Simulation summary

The (100) face of monoclinic BiKMg2Se (P2_1/c) was studied in r2SCAN+rVV10, where its γ_surf equals 0.46 J/m2. BaPdF4 (I4/mcm) was studied in r2SCAN+rVV10, where its net magnetization equals 0.00 μ_B/atom. Within r2SCAN meta-GGA, cubic Ba16Ga7Nb8O48Sc (Fm-3m) is found to have a net magnetization of 0.00 μ_B/atom. Within HSE06 hybrid DFT, LiCu2TaS4 (P-42m) is found to have a calculated bandgap of 2.90 eV. Within r2SCAN+U, K2Cu3(SeO3)4 (P-1) is found to have a bulk modulus B of 54 GPa. Within r2SCAN meta-GGA, monoclinic B2CsHfO9RbW (P2_1) is found to have a G-modulus of 19 GPa and a Young's modulus of elasticity of 46 GPa. Within r2SCAN meta-GGA, monoclinic AgNaS3Sn (Cc) is found to have a net magnetization of 0.00 μ_B/atom. The (11-1) face of wolframite InO4Ta (P2/c) was studied in r2SCAN meta-GGA, where its γ_surf equals 1.07 J/m2. orthorhombic Si2Te (Cmcm) was studied in r2SCAN+rVV10, where its ΔH_f equals 0.00 eV/atom. Within r2SCAN, for the best-conducting or the mean polarisation, trigonal C8Cl6Hf11 (P3m1) (remark: above a zero of ε1 at 1.93 eV that is too damped to count) is found to have a ħω_p of the lowest plasmon (most conductive polarisation or polarisation average) of 21.54 eV. tetragonal BeP2Sn (P-4m2) was studied in r2SCAN meta-GGA, where its theoretical density equals 3.93 g/cm3, its energy above the lowest-energy combination of other phases equals 18 meV/atom and its cohesive energy per atom equals 3.74 eV/atom. Within r2SCAN meta-GGA, dolomite-type B2MgO6Sn is found to have a calculated bandgap of 4.68 eV. Within r2SCAN meta-GGA, the (101) surface of PtHg (P4/mmm) is found to have a work function φ of 4.91 eV. Within PBEsol+DMFT at 600 K, orthorhombic MnO8Sr3V2 (Pmc2_1) (double counting: following, bands: pbesol, kelvin: 600) is found to have a relative change in resistivity for a tenfold reduction in the assumed scattering rate of 66 %. Within r2SCAN+rVV10, monoclinic Bi9Te (C2/m) (without spin polarization) is found to have a theoretical density of 9.45 g/cm3, a cohesive energy per atom of 2.57 eV/atom and a density of states at the Fermi energy of 0.128 per eV per atom. tetragonal O5P2 (P4_12_12) was studied in r2SCAN meta-GGA, where its net magnetization equals 0.00 μ_B/atom.